{"formula": "gaseous LaCl3(NMe3)⁺", "case": "doublet, in loosely held pieces, cation of: trichloro(trimethylamine)lanthanum", "xc": "ωB97X-D3(BJ)", "smallest La–Cl separation [Å]": 2.576, "interatomic distance d(La-N) [Å]": 4.303}